DFT results

Compound  Symmetry  Method  Atomic volume [Å³ per atom]
GaAl3Ba2O8  P3, No. 143  MACE-MPA-0 (machine-learned potential)  15.8
Bi2Zn3  P-3m1, No. 164  MACE-MPA-0 (machine-learned potential)  24.8
Al5Ga3P7As  R3m, No. 160  GFN1-xTB (tight binding)  21.8
MgSn4Te5  I4/m  HSE06 hybrid DFT  31.0
MoNb7  I4/mmm, No. 139  GGA-PBEsol  17.2
ZnNi3S4  P-43m  DFT-LDA  15.1
Rh4CoEuP2  Immm, No. 71  GGA-PBEsol  14.5
TaMnNiRh  I-4m2  PET-OMat-S (machine-learned potential)  13.9
Ge2Ga2Se5  P-3m1, No. 164  DFT-LDA  20.7
In2Pd4Ti3ZrSb2  C2, No. 5  GGA-PBEsol  19.7
Rb2LiNiF6  Fm-3m  r2SCAN meta-GGA  13.2
Au8Ge  I4/mmm  GGA-PBEsol  17.1